Relaxed structures from a DFT study of SOCl2 adsorbed on bare monoclinic HfO2(-111)

They can include metastable forms and reference structures, such as a clean host or a free molecule. Learned potentials proposed many of the starting structures, and made any amorphous part.

A slab (Cl2Hf36O73S), relaxed in r2SCAN+rVV10 with the first 36 atoms held:
112
Lattice="11.8704 0 0 -4.9449 11.0328 0 0 0 30" pbc="T T F"
O 7.925 3.174 5
O 2.319 6.852 5
O -3.286 10.529 5
O 10.59 0.415 5.448
O 4.985 4.093 5.448
O -0.62 7.771 5.448
O 4.385 0.5 5.553
O -1.22 4.177 5.553
O 5.045 7.855 5.553
O 8.164 0.628 5.949
Hf 9.442 2.306 5.904
O 2.559 4.306 5.949
Hf 3.837 5.984 5.904
O -3.046 7.983 5.949
Hf -1.768 9.662 5.904
O 1.771 1.988 6.135
O 8.036 5.665 6.135
O 2.431 9.343 6.135
Hf 3.791 2.556 6.16
Hf -1.815 6.234 6.16
Hf 4.451 9.911 6.16
Hf 6.25 0.095 6.445
Hf 0.579 0.316 6.425
Hf 0.645 3.773 6.445
Hf 6.844 3.994 6.425
Hf 6.91 7.45 6.445
Hf 1.239 7.671 6.425
O 5.826 2.099 6.943
O 0.221 5.776 6.943
O 6.486 9.454 6.943
O -0.571 2.208 7.154
O 5.695 5.886 7.154
O 0.089 9.564 7.154
O 8.513 3.061 7.492
O 2.908 6.738 7.492
O -2.697 10.416 7.492
O 3.738 2.909 8.139
O -1.871 6.581 8.11
O 4.399 10.239 8.13
O 6.646 0.161 8.5
O 1.04 3.852 8.502
O 7.28 7.545 8.49
O 0.238 0.278 8.726
O 6.488 3.943 8.737
O 0.897 7.618 8.733
Hf 5.479 2.025 9.037
Hf -0.111 5.699 9.033
Hf 6.144 9.384 9.029
O 4.218 0.426 9.151
O -1.387 4.106 9.191
O 4.869 7.788 9.226
Hf -0.283 2.245 9.271
Hf 5.981 5.927 9.291
Hf 0.382 9.585 9.276
Hf 8.538 3.542 9.482
Hf 2.935 7.175 9.521
Hf -2.66 10.919 9.485
O 9.637 1.668 9.551
O 4.056 5.341 9.593
O -1.559 9.042 9.582
Hf 8.377 0.079 9.73
Hf -2.844 7.456 9.699
Hf 2.779 3.763 9.781
O 8.019 5.527 10.028
O 1.77 1.862 10.078
O 2.464 9.148 10.081
O 7.229 1.919 10.26
O 1.622 5.598 10.271
O -3.988 9.298 10.261
O -1.168 6.559 10.568
O 5.205 10.271 10.644
O 4.501 2.816 10.669
O -0.29 2.65 11.286
O 5.998 6.443 11.301
O 0.452 10.155 11.254
O 8.849 3.565 11.592
O -2.352 10.923 11.582
O 8.045 0.024 11.811
O 3.281 7.132 11.804
O -3.182 7.391 11.803
O 2.506 3.755 11.897
Hf 7.627 2.009 12.301
Hf 7.68 5.46 12.288
O 0.777 7.528 12.263
Hf 2.099 9.128 12.323
Hf -3.554 9.408 12.299
Hf 1.413 1.823 12.352
Hf 1.858 5.72 12.423
O 6.48 3.789 12.479
O -0.037 5.148 12.512
Hf -1.199 6.921 12.532
Hf 5.139 10.668 12.601
O 0.265 0.157 12.667
Hf 4.532 3.07 12.682
Hf -1.218 3.492 12.846
O 5.747 1.423 12.861
Hf 5.208 7.337 12.938
O 6.41 8.913 12.86
Hf -0.515 10.773 12.863
O 9.479 1.622 13.222
O -1.725 8.973 13.2
O 3.278 1.59 13.324
O -2.352 5.368 13.307
O 3.976 9.145 13.293
O 3.75 5.039 13.611
O 6.686 6.304 13.735
O 0.361 2.717 13.753
O 0.995 9.874 13.753
Cl 1.464 6.304 14.895
S 3.872 5.402 15.136
O 4.519 6.718 15.11
Cl 5.376 3.612 15.33

A slab (Cl2Hf36O73S), relaxed in r2SCAN+rVV10 with the first 36 atoms held:
112
Lattice="11.8704 0 0 -4.9449 11.0328 0 0 0 30" pbc="T T F"
O 7.925 3.174 5
O 2.319 6.852 5
O -3.286 10.529 5
O 10.59 0.415 5.448
O 4.985 4.093 5.448
O -0.62 7.771 5.448
O 4.385 0.5 5.553
O -1.22 4.177 5.553
O 5.045 7.855 5.553
O 8.164 0.628 5.949
Hf 9.442 2.306 5.904
O 2.559 4.306 5.949
Hf 3.837 5.984 5.904
O -3.046 7.983 5.949
Hf -1.768 9.662 5.904
O 1.771 1.988 6.135
O 8.036 5.665 6.135
O 2.431 9.343 6.135
Hf 3.791 2.556 6.16
Hf -1.815 6.234 6.16
Hf 4.451 9.911 6.16
Hf 6.25 0.095 6.445
Hf 0.579 0.316 6.425
Hf 0.645 3.773 6.445
Hf 6.844 3.994 6.425
Hf 6.91 7.45 6.445
Hf 1.239 7.671 6.425
O 5.826 2.099 6.943
O 0.221 5.776 6.943
O 6.486 9.454 6.943
O -0.571 2.208 7.154
O 5.695 5.886 7.154
O 0.089 9.564 7.154
O 8.513 3.061 7.492
O 2.908 6.738 7.492
O -2.697 10.416 7.492
O 3.733 2.896 8.133
O -1.874 6.551 8.126
O 4.395 10.243 8.132
O 6.638 0.176 8.5
O 1.029 3.846 8.504
O 7.292 7.54 8.492
O 0.232 0.271 8.733
O 6.49 3.938 8.731
O 0.888 7.617 8.732
Hf 5.481 2.027 9.032
Hf -0.106 5.699 9.042
Hf 6.14 9.377 9.033
O 4.221 0.428 9.204
O 4.868 7.789 9.21
Hf -0.296 2.24 9.306
O -1.379 4.102 9.258
Hf 5.984 5.922 9.267
Hf 0.379 9.591 9.275
Hf 8.533 3.53 9.492
Hf 2.923 7.197 9.517
O -1.573 9.034 9.548
Hf -2.666 10.878 9.47
O 9.628 1.668 9.551
O 4.049 5.349 9.572
Hf 8.37 0.071 9.745
Hf -2.84 7.438 9.729
Hf 2.769 3.784 9.751
O 1.785 1.833 10.05
O 8.032 5.509 10.035
O 2.427 9.181 10.051
O 7.22 1.917 10.283
O 1.621 5.59 10.283
O -3.988 9.286 10.271
O 4.514 2.887 10.642
O -1.087 6.618 10.607
O 5.195 10.265 10.645
O -0.279 2.558 11.349
O 6.024 6.438 11.258
O 0.391 10.034 11.293
O 8.842 3.551 11.621
O -2.393 10.933 11.597
O 3.177 7.221 11.656
O 2.413 3.657 11.846
O -3.178 7.373 11.809
O 3.083 11.016 11.83
Hf 1.506 1.697 12.216
Hf 7.606 1.975 12.336
Hf 7.648 5.478 12.332
Hf -3.602 9.358 12.332
Hf 1.994 5.64 12.445
Hf 2.072 9.099 12.35
Hf 4.485 3.219 12.611
O 6.504 3.777 12.6
O -0.003 5.067 12.581
Hf -1.15 6.89 12.58
Hf 5.136 10.578 12.618
O 0.256 0.129 12.73
O 0.86 7.423 12.684
O 6.362 8.838 12.806
O 5.713 1.456 12.851
Hf -1.311 3.516 12.855
Hf 5.072 7.149 12.852
Hf -0.508 10.797 12.895
O 4.011 5.244 13.085
O 9.484 1.579 13.22
O -1.738 8.969 13.207
O 3.279 1.653 13.307
O -2.372 5.39 13.271
O 3.941 9.036 13.307
O 0.484 2.641 13.816
O 6.598 6.298 13.757
O 1.005 9.936 13.779
Cl 1.767 5.084 15.015
O -1.109 3.711 15.067
S 0.265 3.212 15.403
Cl 0.06 3.927 17.549

A slab (Cl2Hf36O73S), relaxed in r2SCAN+rVV10 with the first 36 atoms held:
112
Lattice="11.8704 0 0 -4.9449 11.0328 0 0 0 30" pbc="T T F"
O 7.925 3.174 5
O 2.319 6.852 5
O -3.286 10.529 5
O 10.59 0.415 5.448
O 4.985 4.093 5.448
O -0.62 7.771 5.448
O 4.385 0.5 5.553
O -1.22 4.177 5.553
O 5.045 7.855 5.553
O 8.164 0.628 5.949
Hf 9.442 2.306 5.904
O 2.559 4.306 5.949
Hf 3.837 5.984 5.904
O -3.046 7.983 5.949
Hf -1.768 9.662 5.904
O 1.771 1.988 6.135
O 8.036 5.665 6.135
O 2.431 9.343 6.135
Hf 3.791 2.556 6.16
Hf -1.815 6.234 6.16
Hf 4.451 9.911 6.16
Hf 6.25 0.095 6.445
Hf 0.579 0.316 6.425
Hf 0.645 3.773 6.445
Hf 6.844 3.994 6.425
Hf 6.91 7.45 6.445
Hf 1.239 7.671 6.425
O 5.826 2.099 6.943
O 0.221 5.776 6.943
O 6.486 9.454 6.943
O -0.571 2.208 7.154
O 5.695 5.886 7.154
O 0.089 9.564 7.154
O 8.513 3.061 7.492
O 2.908 6.738 7.492
O -2.697 10.416 7.492
O 3.738 2.896 8.125
O -1.873 6.565 8.132
O 4.402 10.268 8.127
O 6.641 0.185 8.499
O 1.031 3.855 8.503
O 7.3 7.539 8.495
O 0.226 0.274 8.74
O 6.49 3.945 8.724
O 0.887 7.623 8.735
Hf 5.483 2.018 9.025
Hf -0.116 5.71 9.025
Hf 6.151 9.387 9.052
O 4.213 0.427 9.188
O -1.386 4.104 9.208
O 4.871 7.787 9.162
Hf -0.3 2.251 9.313
Hf 5.983 5.932 9.264
Hf 0.381 9.608 9.293
Hf 8.532 3.552 9.481
Hf 2.937 7.229 9.501
Hf -2.672 10.846 9.474
O 9.647 1.683 9.611
O 4.045 5.356 9.578
O -1.555 9.017 9.56
Hf 8.385 0.064 9.749
Hf 2.781 3.786 9.718
Hf -2.85 7.447 9.758
O 1.787 1.822 10.028
O 8.016 5.524 10.032
O 2.42 9.195 10.042
O 7.226 1.936 10.267
O 1.617 5.603 10.274
O -3.97 9.276 10.276
O 4.516 2.888 10.625
O -1.092 6.545 10.637
O 5.131 10.191 10.64
O 6.005 6.464 11.264
O 0.422 10.111 11.301
O -0.207 2.75 11.367
O 8.849 3.625 11.606
O 3.234 7.244 11.613
O -2.325 10.934 11.6
O 8.025 0.004 11.845
O 2.421 3.668 11.8
O -3.206 7.381 11.835
Hf 1.55 1.669 12.131
O 0.195 0.157 12.253
Hf 7.578 2.01 12.294
Hf 7.648 5.519 12.327
Hf 2.012 5.66 12.33
Hf 2.079 9.14 12.349
Hf -3.568 9.384 12.425
O 6.49 3.817 12.546
Hf 4.481 3.259 12.589
Hf -1.101 6.894 12.591
O 0.91 7.424 12.625
Hf 5.142 10.617 12.643
O 5.714 1.493 12.893
Hf -1.352 3.542 12.852
O 0.135 5.041 12.934
Hf 5.073 7.207 12.861
O 6.382 8.874 12.868
Hf -0.524 10.809 12.94
O -1.546 8.848 13.004
O 9.48 1.664 13.072
O 3.288 1.741 13.248
O 3.871 5.274 13.206
O -2.347 5.383 13.274
O 3.937 9.041 13.313
O 6.57 6.293 13.764
O 1.017 9.942 13.794
O 0.371 2.222 13.95
Cl -2.986 10.529 14.725
O 10.867 0.311 14.778
S -0.138 1.428 15.154
Cl 10.219 3.251 15.529
